crystal; symmetry; case; theory; remark; result
the reaction N2H4* + F* → NH2NH* + HF* on Hf/N-terminated HfN(100); -; -; harmonic transition-state theory on rev-vdW-DF2; "this method missed its lab check on barriers; freeing the products takes more than this barrier; a lower minimum lies just before the saddle; probably too high; no saddle, and the path may rise further; a reactant or product has no intact minimum"; "log10 of the forward reaction rate per site in s⁻¹ at unit coverages and 200 °C -0.6; log10 of the forward reaction rate per site in s⁻¹ at unit coverages and 300 °C 2.0; log10 of the forward reaction rate per site in s⁻¹ at unit coverages and 400 °C 3.8"
a-Si3N4 with 4.3 NH2/nm² and 4.3 NH/nm²; -; etch step (*N)2(*NH)Si(NH2) + HF(g) → (*N)(*NH)SiF(NH2) + *NH (HF breaking the Si-N back bond (to *N), with a neighbouring group of the surface as the proton's relay), at the Si that starts bonded to N at 1.71, N at 1.71, N at 1.81 and N at 1.85 Å, whose 1.85 Å bond breaks, 1.16 nm² cell; transition-state theory on RPBE//r²SCAN+rVV10; "r2SCAN+rVV10 missed its lab check on barriers; a higher saddle may lie on the way; its edge-sharing tetrahedra may be unusually reactive; one patch of a glass that a learned potential made; one site of one small amorphous model; the saddle covers only a later part of the step; the surface is metastable, as it has a lower form"; "base-10 logarithm of the reaction rate in s⁻¹ per unoccupied site, starting from the gaseous reactant at 1 Torr and 250 °C -3.7; base-10 logarithm of the reaction rate in s⁻¹ per unoccupied site, starting from the gaseous reactant at 1 Torr and 600 °C -1.6; decimal logarithm of the rate constant for barrier crossing from an intermediate, k in s⁻¹, 25 °C -3.0; decimal logarithm of the rate constant for barrier crossing from an intermediate, k in s⁻¹, 250 °C 3.8; decimal logarithm of the rate constant for barrier crossing from an intermediate, k in s⁻¹, 600 °C 7.5"
dissociation of adsorbed Si2H6 into adsorbed SiH3SiH2 and H on the Cl-covered, Si-terminated NbSi2(10-12) surface (9.1 Cl nm⁻²); -; 1.53 nm² cell; rev-vdW-DF2; "this method missed its lab check on clean surfaces' barriers; the layer has a lower arrangement that the search missed; the surface itself rearranges; counts from the reactant's rearranged layer; the top may be too high, as its layer is in a higher form than the reactant's; the search may have missed a lower arrangement of the layer; may include a further rebuilding of the surface; the barrier may be far too high, as the top wasn't joined to the reactant; getting through the layer probably has a higher barrier; no saddle, as the path falls straight to the products"; energy of the highest point on the proposed path relative to the gas-phase reactant 0.59 eV
boron nitride (BN); F-43m; Ca_B; r2SCAN; this charge state isn't settled; "net atomic charge of Ca from Bader analysis, defect charge state +2 1.37 e; net atomic charge of Ca from Bader analysis, defect charge state +1 1.35 e"
insertion channel of the gas-phase SiHCl + Ta(CH3)3Cl2 reaction leading to Ta(SiHClCH3)(CH3)2Cl2; -; -; ωB97X-D3(BJ); -; "Hirshfeld atomic charge q(Ta) in the product 0.52 e; Hirshfeld atomic charge q(Si) in the product 0.20 e"
an O vacancy near the interface of amorphous ZrO2 on amorphous SiO2; -; 5.6 Å into the amorphous SiO2 from interface 2, at a site bonded to 2 Si; HISS; "one site in one model; shallow levels aren't counted; includes a wider rearrangement of the stack"; "equilibrium charge state for EF = E_VBM of a-ZrO2 2 e; q(EF = E_CBM), a-ZrO2 0.00 e"
a-Ga-Zn-O (cation ratio Ga:Zn = 2:1); -; "O atom (bonded to 1 Ga and 2 Zn; 3.38 Å from the defect) at an O vacancy holding one H (charge +1; as H on metal; the missing O was bonded to 3 Ga; nearest metals Ga at 1.7 Å, Ga at 2.1 Å, Ga at 3.0 Å, Ga at 3.0 Å and Zn at 3.1 Å)"; HSE06 on r²SCAN geometries; "such values missed their lab check; a learned potential made the glass"; oxygen-17 quadrupolar coupling C_Q 5.64 MHz
In-Ga-Zn oxide (amorphous, 1:3:2 metal atomic ratio); -; "O atom (bonded to 1 In, 1 Ga and 2 Zn; 3.03 Å from the defect) at an O vacancy (charge 0; the missing O was bonded to 1 In, 1 Ga and 2 Zn; nearest metals In at 1.5 Å, Zn at 1.8 Å, Ga at 2.0 Å, Zn at 2.5 Å and Ga at 3.6 Å)"; r2SCAN; "not checked against measurements; a learned potential made the glass; with the core hole its sign may differ"; "initial-state O 1s core-level shift (CLS) from the mean O binding energy in the defect-free film 0.82 eV; O 1s BE shift (initial state only, same atom, defective minus pristine) 0.12 eV"
the aqueous cleavage of the Zr-O bond of Zr(OH)3-OZr(OH)3 (a cluster model of ZrO2) by HF2⁻; -; 3 further explicit waters, etchant at 1 mol/L, a path on which the metal first binds the new group; ωB97M-V/C-PCM//B3LYP-D4; "this method missed its lab check; includes the metal's uptake of water; the metal may hold too few waters; forms with a further bridge, which can be much lower, were left out"; "Gibbs energy change ΔG for forming the prereaction complex from the separated reactants at 25 °C -92.9 kJ mol⁻¹; activation free energy from the separated reactants to the first transition state (Zr–F bond formation) at 25 °C -77.2 kJ mol⁻¹; ΔG of the first intermediate (bond unbroken, new non-aqua ligand on the metal) vs. separated reactants at 25 °C -163.4 kJ mol⁻¹; G_rel(TS2) at 25 °C (Zr–F bond making, isolated reactants = 0) -140.1 kJ mol⁻¹; relative free energy of the bond-intact second intermediate bearing a new non-aqua ligand on the metal (25 °C, sum of isolated reactants set to zero) -206.2 kJ mol⁻¹; Gibbs energy of the third transition state relative to the separated reactants (Zr-O forms and Zr-O breaks, 25 °C) -161.4 kJ/mol"
4H-SiC; P63mc; B on Si's site next to C on Si's site, 4H polytype, charge 0, spin 1/2, on the quasi-cubic site of Si and the quasi-cubic site of Si, about C1 symmetry, nucleus: C with 4 Si at 1.88 to 1.90 Å, 2.94 Å from the atom with the most spin; PBEsol on HSE06 geometries; -; "isotropic ¹³C hyperfine coupling constant 11.0 MHz; b(¹³C) (where A∥ = a + 2b) 5.57 MHz; Voronoi atomic spin population ρ 0.051 electrons"
amorphous In-Ga-Zn oxide (In:Ga:Zn = 3:2:1); -; "O atom (bonded to 3 In and 1 Ga; to 2 In and 1 Ga without the defect; 2.60 Å from the defect) at an O vacancy holding one H (charge -1; as H on metal; the missing O was bonded to 2 In and 1 Ga; nearest metals Ga at 1.7 Å, In at 1.8 Å, In at 2.2 Å, Ga at 3.1 Å and Ga at 3.4 Å)"; r2SCAN; "not checked against measurements; a learned potential made the glass; it may ionize in a larger cell; metals trap two of the electrons, and in HSE06 such forms are almost never as stable as charge +1; without the cell's charged background, about 0.2 eV higher per unit of positive charge; with the core hole its sign may differ"; "initial-state O 1s core-level shift (CLS) from the mean O binding energy in the defect-free film -0.27 eV; O 1s BE shift (initial state only, same atom, defective minus pristine) -0.12 eV"
the gas-phase ion-pair formation e⁻ + B(CF3)2 → B(CF3)⁻ + CF3⁺ + e⁻; -; -; CCSD(T)//ωB97X-D3(BJ); not checked against measurements; thermochemical onset at 0 K 11.19 eV
reaction Ru(CH3C(O)CHC(CH2)O)(acac)2* → Ru(acac)2* + CH3C(O)CHC(CH2)O* on Al/Ru-terminated RuAl(110); -; acac: acetylacetonate; RPBE//rev-vdW-DF2; "a much lower path may exist; the saddle is mainly another motion than the bond's breaking"; activation energy (Ea) relative to the adsorbed reactant state 1.51 eV
Al(N(CH3)2)2I* → Al(N(CH3)2)2* + I* step on η2-CuAl(001), Al/Cu-terminated, Miller indices for b < c < a; -; -; rev-vdW-DF2; -; "Al–I distance in the transition state, breaking bond 3.52 Å; abs(ν_imag) at the TS, rigid slab 28 1/cm; net atomic Bader charges summed over the adsorbate in the transition state -0.65 e; ZPE difference between transition state and initial state -0.03 eV"
oxygen vacancy with an added fluorine atom near the interface of HfO2 deposited on GaN(0001); -; 0.8 Å into the amorphous HfO2 from interface 1, the Ga face, (0001), of GaN against HfO2; r2SCAN; "one site in one model; includes a wider rearrangement of the stack; not checked against measurements"; "E_bind of F (isolated-atom reference, positive = stable against loss of the atom), same charge +1 with and without the atom 6.68 eV; fluorine binding energy referenced to the isolated atom in the n-type limit (Fermi energy at the CBM of GaN, positive if favorable) 5.80 eV"
cubic yttrium oxide; Ia-3; N_O–V_Y center, charge -3, C1 symmetry, atom: the defect's N, with 3 Y as neighbours; r2SCAN; -; "largest wavenumber from the one-atom partial Hessian (rest of the lattice frozen) 561 1/cm; Einstein wavenumber along the intermediate principal axis (all other atoms fixed) 422 1/cm; Einstein-oscillator wavenumber ν̃_E for one atom vibrating along its axis of smallest force constant in an otherwise rigid lattice 280 1/cm"
a-In-Zn-O (cation ratio In:Zn = 5:1); -; "In atom (bonded to 6 O; 3.90 Å from the defect) at interstitial H (charge -1; as H on metal; nearest metals In at 1.7 Å, In at 2.5 Å, In at 3.1 Å, In at 3.3 Å and In at 3.4 Å)"; r2SCAN; "not checked against measurements; a learned potential made the glass; usually not the lowest form at this charge; includes a lasting rearrangement of the glass; without the cell's charged background, about 0.2 eV higher per unit of positive charge; with the core hole its sign may differ"; "initial-state In 1s core-level shift (CLS) from the mean In binding energy in the defect-free film -0.14 eV; In 1s BE shift (initial state only, same atom, defective minus pristine) -0.12 eV"
In-Ga-Zn oxide (amorphous, 10:1:1 metal atomic ratio); -; "O atom (bonded to 4 In; 2.77 Å from the defect) at an O vacancy with one H 2.7 Å away (charge -1; as H on metal; the missing O was bonded to 3 In; the metals nearest to the vacant site are Ga at 1.6 Å, In at 2.1 Å, In at 2.1 Å, In at 2.2 Å and In at 3.9 Å)"; r2SCAN; "not checked against measurements; a learned potential made the glass; it may ionize in a larger cell; metals trap two of the electrons, and in HSE06 such forms are almost never as stable as charge +1; without the cell's charged background, about 0.2 eV higher per unit of positive charge; with the core hole its sign may differ"; "initial-state O 1s core-level shift (CLS) from the mean O binding energy in the defect-free film 0.07 eV; O 1s BE shift (initial state only, same atom, defective minus pristine) -0.19 eV"
zincblende SiGe; F-43m; Au_Si, an ordered alloy, charge +1, spin 1, about C1 symmetry, nucleus: Au with 4 Ge at 2.49 to 2.53 Å, part of the defect and with the most spin; r²SCAN on HSE06 geometries; "transition-metal guests' couplings missed their lab check; the ground state is unsure; the orbital term is left out, and may be large"; "¹⁹⁷Au Fermi contact term a_iso -36.6 MHz; axial hyperfine constant b of the ¹⁹⁷Au nucleus (where A∥ = a + 2b) -6.85 MHz"
decomposition of surface-bound SiHF3 to surface-bound SiF3 and hydrogen adatom on Rh(100); -; -; rev-vdW-DF2; not checked against measurements; reaction energy for separately adsorbed reactants and products -1.40 eV
am-In2O3; -; "In atom (bonded to 6 O; 3.88 Å from the defect) at an O vacancy holding one H (charge +1; as H on metal; the missing O was bonded to 4 In; nearest metals In at 2.0 Å, In at 2.1 Å, In at 2.2 Å, In at 2.9 Å and In at 3.5 Å)"; HSE06 on r²SCAN geometries; "such values missed their lab check, which had only other elements; a learned potential made the glass"; C_Q (e²qQ/h) of ¹¹⁵In -198 MHz
Os2Al3; I4/mmm; O_i–V_Al center, vacancy on the 2a Al site; r2SCAN; only metastable, as the same atoms are lower as a pair; "relaxation volume in a 245-site supercell 1.2 Å^3; minimum interatomic distance between the defect atom and Al 1.82 Å; O–vacancy-centre distance 1.60 Å; Bader charge of the O defect atom -1.27 e"
the gas-phase protolysis AlH(CH3)2 + (CH3)2NNH2 → AlH(CH3N(CH3)NH)(CH3) + CH4; -; -; r²SCAN-D4//ωB97X-D3(BJ); -; 298 K reaction enthalpy -117.4 kJ mol⁻¹
silica (SiO2); -; Si knock-on, α-quartz structure, bonded to 4 O, 180-atom cell at 0 K, kicked along [-0.06 -0.94 1 0.29], 48° from pointing at a bonded neighbour, on a line that passes 1.2 Å from the O atom 1.1 Å ahead, one trajectory after a recoil of 35.7 eV; r²SCAN molecular dynamics; -; "time to peak potential energy 98.7 fs; distance of the primary knock-on atom (PKA) from its initial position when the potential energy is highest 5.25 Å; minimum O–O distance reached in the cell 1.34 Å; O–Si distance of closest approach in the simulation cell 1.32 Å; minimum Si–Si distance reached in the cell 2.11 Å"
shorted capacitor of wurtzite Al0.67Sc0.33N (0001) on Pt(111) and under W-ended WN(0001); -; 8 cation planes thick, ordered alloy with zigzag chains of the rarer cation, fcc Pt and NiAs-type WN strained to fit the film, abrupt single-domain model, polarized toward the top interface; PBEsol with a finer k-mesh on r²SCAN+rVV10 geometries; the same calculation in HSE06 missed its lab check; "electron barrier Φe at the interface with negative bound polarization charge 1.51 eV; EC − EF at the interface that the polarisation points towards 1.19 eV; φBp at the interface where P points from the electrode into the film 1.24 eV; Schottky barrier for holes ΦBp (P toward the contact) 1.55 eV"
near-interface C_Hf in an a-HfO2/a-SiO2 stack; -; 0.1 Å into the amorphous SiO2 from interface 2, at a site bonded to 7 O; HSE06; "one site in one model; a metastable level; includes a wider rearrangement of the stack; not converged with the cell's size; this method missed its lab check"; "0/-1 trap level above the valence band edge of amorphous SiO2 5.14 eV; energy from the 0/-1 transition level up to the amorphous SiO2 CBM 2.33 eV; -1/-2 trap level above the valence band edge of amorphous HfO2 2.79 eV; energy from the -1/-2 transition level up to the amorphous HfO2 CBM 2.77 eV; -1/-2 trap level above the valence band edge of amorphous SiO2 3.25 eV; energy from the -1/-2 transition level up to the amorphous SiO2 CBM 4.22 eV"
a shorted capacitor of polar (Pca21) Hf0.5Zr0.5O2 (001) between RuAl(110) electrodes; -; 8 cation planes thick, ordered alloy, CsCl-type RuAl strained to fit the film, abrupt single-domain model, polarization counted from cubic fluorite, with 1/2 O removed and 1/2 N added for each outermost cation at its top interface, polarized toward the top interface; r²SCAN+rVV10; not checked against measurements; bulk-normalized out-of-plane polarization at the film's midplane 100 %
rhodium silicide (RhSi); Pnma; solute Ni atoms, rich limits set by the pure elements or spontaneous vacancies, ignoring other compounds; optB86b-vdW on r²SCAN geometries; the same calculation in r2SCAN missed its lab check; "activation energy for Rh-vacancy-mediated diffusion at equilibrium under Rh-rich conditions, referenced to the most stable site 5.15 eV; equilibrium activation energy for diffusion by the Si vacancy mechanism, relative to its most stable site (Rh-rich limit) 2.17 eV; equilibrium activation energy for diffusion by the Rh vacancy mechanism, relative to its most stable site (Si-rich limit) 3.59 eV; activation energy for Si-vacancy-mediated diffusion at equilibrium under Si-rich conditions, referenced to the most stable site 6.87 eV"
Cl adatom on Al-terminated Al3Ti(110) at an Cl precoverage of 11.4 nm⁻²; -; 1.4 nm² cell; rev-vdW-DF2; "the surface itself rearranges; the layer rearranges into a lower form than its reference; an adsorbed state may be short-lived; may include a further rebuilding of the surface"; "adsorbate net charge from Bader charge analysis -0.82 e; work function change upon adsorption, ΔΦ 0.10 eV; largest harmonic frequency of the adsorbed species 230 1/cm"
pristine Ru(0001) slab; -; gain peak (mostly the symmetric C-H stretch of CH3 bonded to Ga) in the infrared difference spectrum (after less before, reacting groups only, field normal to the surface, 20 cm-1 line width) of the step GaMe3 → GaMe2* + Me*, 1.0 nm² cell; r²SCAN+rVV10; "not checked against measurements; the product may have lower forms"; increase in IIR per cell, reported as one line of the same peak amplitude 12 km/mol
reaction Sc(Me-amd)Cp2* → ScCp2* + Me-amd* on Al/Sc-terminated Al3Sc(111) precovered with 2.5 CH3CH(CH2)CH3 per nm²; -; 2.03 nm² cell, Me-amd: N,N'-dimethylacetamidinate; harmonic transition-state theory on RPBE//rev-vdW-DF2; "the barrier may be far too high, as the path may not begin at the reactant's lowest pose; may be too fast, as any rise to the separated fragments isn't counted"; log10 γ (reaction probability per gas-phase collision with the surface, no blocking by the layer, 300 °C) -48.0
zinc telluride (ZnTe); F-43m; in shear on (111) along [1-10], other stresses relaxed; r2SCAN; "not checked against measurements; another distortion may set in much earlier"; engineering shear strain γ at the ideal shear strength 42 %